{"compound": "P_Si close to the SiO2–Si(001) interface", "system": "2.7 Å into the Si from interface 1", "method": "TASK", "remark": "one site in one model; one charge is only metastable; includes a wider rearrangement of the stack; the same calculation in HSE06 missed its lab check", "transition level above valence band of Si (0/-1) [eV]": 1.12}
{"compound": "complex of hydrogen with silicon-site phosphorus close to where HfSiO4 meets (001)-oriented Si", "system": "3.2 Å into the Si from interface 1, the upper (001) face of Si against HfSiO4", "method": "HISS", "remark": "one site in one model; one charge is only metastable; its depth differs with its charge; the same calculation in HSE06 missed its lab check", "transition level above valence band of Si (+2/+1) [eV]": 1.44}